- Ni1 Pd2 Te6 [P-31m, no. 162]: PBEsol+DMFT largest persistent d-electron local moment in the paramagnet 0.085 Bohr magnetons, largest instantaneous d-shell magnetic moment 1.016 Bohr magnetons
- Ni1 O4 Ta1 [I4_1md, no. 109]: PBEsol+DMFT largest persistent d-electron local moment in the paramagnet 0.932 Bohr magnetons, largest instantaneous d-shell magnetic moment 1.360 Bohr magnetons
- Ca1 Rh1 Sb2(11-20) [R3m, no. 160], t_film = 4.3 Å: PBEsol+DMFT largest persistent d-electron local moment in the paramagnet 0.093 Bohr magnetons, largest instantaneous d-shell magnetic moment 1.159 Bohr magnetons, quasi-particle mass in units of the bare band mass 1.051
- Au1 Ta1, (101)-oriented slab, parent-cubic {111} orientation, thickness of about 12 Å, with replacement of the outermost tantalum by vanadium: PBEsol+DMFT largest persistent d-electron local moment in the paramagnet 2.804 Bohr magnetons, largest instantaneous d-shell magnetic moment 3.137 Bohr magnetons
- TaNi2S3 [P21/m]: PBEsol+DMFT largest persistent d-electron local moment in the paramagnet 0.170 Bohr magnetons, largest instantaneous d-shell magnetic moment 1.034 Bohr magnetons, quasi-particle mass in units of the bare band mass 1.415
- PdAu2Sn2Sb2 [C2/m]: PBEsol+DMFT largest persistent d-electron local moment in the paramagnet 0.009 Bohr magnetons, largest instantaneous d-shell magnetic moment 0.710 Bohr magnetons, quasi-particle mass in units of the bare band mass 1.003
- Al6 Cr1 Hf1 [P4/mmm, no. 123]: PBEsol+DMFT largest persistent d-electron local moment in the paramagnet 1.991 Bohr magnetons, largest instantaneous d-shell magnetic moment 2.696 Bohr magnetons
- Co1 Ge2 Ti1(100) [P4/nmm, no. 129], t_film = 3.7 Å: PBEsol+DMFT largest persistent d-electron local moment in the paramagnet 0.123 Bohr magnetons, largest instantaneous d-shell magnetic moment 1.619 Bohr magnetons, quasi-particle mass in units of the bare band mass 1.224
- Co1 Si1 Zr1 [P2_1/m, no. 11]: PBEsol+DMFT largest persistent d-electron local moment in the paramagnet 0.227 Bohr magnetons, largest instantaneous d-shell magnetic moment 1.447 Bohr magnetons, quasi-particle mass in units of the bare band mass 1.295
- Ag1 Au6 Cd1 Mn1 [Cm, no. 8]: PBEsol+DMFT largest persistent d-electron local moment in the paramagnet 3.868 Bohr magnetons, largest instantaneous d-shell magnetic moment 3.952 Bohr magnetons
- Cs3 I5 Mn1 [I4/mcm, no. 140]: PBEsol+DMFT largest persistent d-electron local moment in the paramagnet 4.846 Bohr magnetons, largest instantaneous d-shell magnetic moment 4.862 Bohr magnetons
- natrochalcite-type NaH3Co2Mo2O10: PBEsol+DMFT largest persistent d-electron local moment in the paramagnet 2.840 Bohr magnetons, largest instantaneous d-shell magnetic moment 2.871 Bohr magnetons
- Pt4Co [I4/m]: PBEsol+DMFT largest persistent d-electron local moment in the paramagnet 1.672 Bohr magnetons, largest instantaneous d-shell magnetic moment 1.932 Bohr magnetons, quasi-particle mass in units of the bare band mass 2.825
- As2 Ba1 Cr1 Ni1 [I-4m2, no. 119]: PBEsol+DMFT largest persistent d-electron local moment in the paramagnet 1.789 Bohr magnetons, largest instantaneous d-shell magnetic moment 2.670 Bohr magnetons
- Co1 Ga2 Hf6 [P-62m, no. 189], Mo(Hf) (13-fold site), 16.7% Mo doping: PBEsol+DMFT largest persistent d-electron local moment in the paramagnet 0.243 Bohr magnetons, largest instantaneous d-shell magnetic moment 1.803 Bohr magnetons
- Cu2Ta3NbSb6 [Fmm2]: PBEsol+DMFT largest persistent d-electron local moment in the paramagnet 0.152 Bohr magnetons, largest instantaneous d-shell magnetic moment 1.761 Bohr magnetons, quasi-particle mass in units of the bare band mass 1.031
- Nb3 O6 W1 [P1, no. 1], H(i)[0], 30 atoms per supercell: PBEsol+DMFT (remark: doubtful: the cells may differ in a second way, such as a distortion that only some of them made, so their differences needn't come from the stated change) largest persistent d-electron local moment in the paramagnet 0.187 Bohr magnetons, largest instantaneous d-shell magnetic moment 1.544 Bohr magnetons
- Co1 Cr2 Se4(001) [C2/m, no. 12], t_film = 16.3 Å: PBEsol+DMFT largest persistent d-electron local moment in the paramagnet 3.535 Bohr magnetons, largest instantaneous d-shell magnetic moment 3.748 Bohr magnetons
- Ba1 Cr1 F6 In1 [P3m1, no. 156], Va(Cr)[0], 54 atoms per supercell: PBEsol+DMFT largest persistent d-electron local moment in the paramagnet 2.942 Bohr magnetons, largest instantaneous d-shell magnetic moment 3.022 Bohr magnetons
- Ni2Cu [I41/amd], (001) surface, 10.5 Å film: PBEsol+DMFT largest persistent d-electron local moment in the paramagnet 0.665 Bohr magnetons, largest instantaneous d-shell magnetic moment 1.023 Bohr magnetons, quasi-particle mass in units of the bare band mass 2.975
- Co3 Rh1 [Pm-3m, no. 221]: PBEsol+DMFT largest persistent d-electron local moment in the paramagnet 0.736 Bohr magnetons, largest instantaneous d-shell magnetic moment 1.639 Bohr magnetons, quasi-particle mass in units of the bare band mass 2.055
- Co1 Ga2 Mn1 [P4/mmm, no. 123]: PBEsol+DMFT largest persistent d-electron local moment in the paramagnet 2.387 Bohr magnetons, largest instantaneous d-shell magnetic moment 2.862 Bohr magnetons
- Fe5 Pt2 Rh1 [I4/mmm, no. 139], Mn(Rh), sublattice concentration 1/4: PBEsol+DMFT largest persistent d-electron local moment in the paramagnet 3.183 Bohr magnetons, largest instantaneous d-shell magnetic moment 3.457 Bohr magnetons
- gamma-indium monoselenide, Ti(Se) (site 1 of 2), sublattice concentration 1/14: PBEsol+DMFT largest persistent d-electron local moment in the paramagnet 0.296 Bohr magnetons, largest instantaneous d-shell magnetic moment 1.459 Bohr magnetons
- Co1 Ru3 [P-6m2, no. 187], Va(Ru)[0] (next to 12 Ru), 36 atoms per supercell: PBEsol+DMFT largest persistent d-electron local moment in the paramagnet 0.703 Bohr magnetons, largest instantaneous d-shell magnetic moment 1.663 Bohr magnetons
- Fe1 Zn2(010) [Cmcm, no. 63], t_film = 13.9 Å: PBEsol+DMFT largest persistent d-electron local moment in the paramagnet 1.581 Bohr magnetons, largest instantaneous d-shell magnetic moment 2.173 Bohr magnetons, quasi-particle mass in units of the bare band mass 3.432
- Fe4 Mn1 Ti1 [F-43m, no. 216], Sc(Ti), sublattice concentration 1/4: PBEsol+DMFT largest persistent d-electron local moment in the paramagnet 3.569 Bohr magnetons, largest instantaneous d-shell magnetic moment 3.725 Bohr magnetons
- rutile molybdenum dioxide [P4_2/mnm, no. 136]: PBEsol+DMFT largest persistent d-electron local moment in the paramagnet 1.637 Bohr magnetons, largest instantaneous d-shell magnetic moment 2.127 Bohr magnetons
- Fe1 O5 P1 Zn1 [P-1, no. 2], Sb(P), sublattice concentration 1/4: PBEsol+DMFT largest persistent d-electron local moment in the paramagnet 4.684 Bohr magnetons, largest instantaneous d-shell magnetic moment 4.714 Bohr magnetons
- Cu1 Mg1 O2 [Cmme, no. 67], Li(Cu), sublattice concentration 1/8: PBEsol+DMFT largest persistent d-electron local moment in the paramagnet 0.763 Bohr magnetons, largest instantaneous d-shell magnetic moment 0.954 Bohr magnetons
- Mo1 Ta2(100) [C2/m, no. 12], t_film = 4.0 Å: PBEsol+DMFT largest persistent d-electron local moment in the paramagnet 0.161 Bohr magnetons, largest instantaneous d-shell magnetic moment 1.780 Bohr magnetons, quasi-particle mass in units of the bare band mass 1.046
- Mg2 Pd4 Sn3, (001)-oriented slab, ~9 Å thick ({0001} of the parent hexagonal lattice): PBEsol+DMFT largest persistent d-electron local moment in the paramagnet 0.018 Bohr magnetons, largest instantaneous d-shell magnetic moment 0.617 Bohr magnetons, quasi-particle mass in units of the bare band mass 1.006